Simulation summary

compound  symmetry  system  experiment  functional  remark  result
Zn3In2  R-3m  -  -  vdW-DF-C09  -  volume per atom 19.9 Å³ per atom
InAs  No. 186  constrained to the InP lattice  unstrained InAs (zincblende, F-43m): bulk modulus = 58.1 GPa  MACE-MPA-0+D3(BJ) (machine-learned potential)  -  bulk elastic modulus 87 GPa
Rb2WCl6  Fm-3m  at 2 GPa  -  DFT (LDA)  -  D(E) averaged from about 0.2 eV below to about 0.2 eV above EF 1.112 states/eV per atom
RuRh4Al5  No. 83  -  -  PET-OMat-S (machine-learned potential)  without LO-TO splitting  maximum zone-center phonon frequency (no LO-TO splitting) 372 cm-1
BaSnZr2O6  No. 25  -  -  DFT (PBEsol)  -  isotropic shear modulus μ (Hill approximation) 64.62 GPa; VRH Young's modulus 167.1 GPa; Poisson's ratio νH in the Hill approximation 0.292; polycrystalline longitudinal sound velocity 6.002 km/s; aggregate shear-wave velocity VS 3.250 km/s
SnS2  -  nanosheet  -  PET-OMAD-S (machine-learned potential)  without LO-TO splitting  maximum zone-center phonon frequency (no LO-TO splitting) 351 cm-1
HgMg3S2Se2  No. 156  biaxial ε∥ = -1%, (11-20) plane  -  DFT (r2SCAN)  -  a-axis lattice constant 4.135 angstrom; cell parameter along the c axis 13.36 angstrom; mass density 4.116 g/cm³; average distance from each atom to its closest neighbor 2.491 angstrom; minimum first-shell coordination distance d_min of Hg 2.557 angstrom; longest Hg–neighbour distance in the first coordination sphere 2.659 angstrom
NdRh3Ni3As4  No. 187  -  -  DFT (PBE)  -  formation energy -0.58 eV per atom
ordered K0.4Na0.6Cl  No. 139  -  -  DFT (PBEsol)  -  static dielectric constant κ 8.6
NiZnTi2O6  R3  -3% uniaxial strain along [1-100]  -  r2SCAN0  -  largest local magnetic moment (spin contribution) 1.750 μ_B
MgO  Fm-3m  +2% uniaxial strain along [111]  unstrained MgO (NaCl type, Fm-3m): band gap = 8.0 eV  GW (G0W0 from LDA)  -  theoretical minimum direct band gap 7.261 eV
Sn2CGe  No. 115  -  -  optB88-vdW  without LO-TO splitting  maximum zone-center phonon frequency (no LO-TO splitting) 463 cm-1
TaRhCo2  No. 123  biaxial ε∥ = -0.75%, (100) plane  -  DFT (PBE)  -  volume per atom 12.9 Å³ per atom
TiNbW2S4Se4  No. 187  -  -  PBE+D3(BJ)  -  volume per atom 19.1 Å³ per atom
ordered WGe0.5Si1.5  No. 8  -  -  TPSS  doubtful: it includes the strain energy of another functional's geometry  formation energy -0.30 eV per atom
HfTiSi2O8  No. 119  -  -  DFT (PBEsol)  -  formation energy -3.09 eV per atom
Na3WN3  Cc  +1.5% biaxial strain in the (010) plane  -  DFT (r2SCAN)  doubtful  orientationally averaged effective hole mass (harmonic average) 3.222 m0
Sc2TaVO8  No. 82  -  -  DFT (PBEsol)  -  volume per atom 10.5 Å³ per atom
Ba2CoO3  C2/c  -  -  DFT (r2SCAN)  -  magnetic moment per atom 0.00 Bohr magnetons per atom
HfVN2  P4/mmm  on the lattice of HfNbN2  -  DFT (PBE)  -  average distance from each atom to its closest neighbor 2.238 angstrom; mean V-site bond distance (CN = 6) 2.239 angstrom
Cu2InAlO4  No. 12  -  -  DFT (PBEsol)  -  volume per atom 11.7 Å³ per atom
ordered Zr0.5Hf0.5Se2  No. 59  -  -  HSE06@PBE  doubtful: the step to a band edge, which was taken from another method's bands, may not hold here  theoretical minimum direct band gap 1.060 eV
CdI2  -  nanosheet, under an in-plane biaxial strain of +2%  -  DFT (r2SCAN)  -  energy relative to the unstrained structure 4.105 meV/atom; average in-plane stress σ2D (+ tensile, − compressive) 0.692 N/m
ordered PbS0.5Se0.5  No. 38  -  -  rev-vdW-DF2  -  a-axis lattice constant 4.388 angstrom; b 4.215 angstrom; cell parameter along the c axis 11.84 angstrom; mass density 7.970 g/cm³; average distance from each atom to its closest neighbor 2.779 angstrom; smallest separation between any lead atom and another atom 2.710 angstrom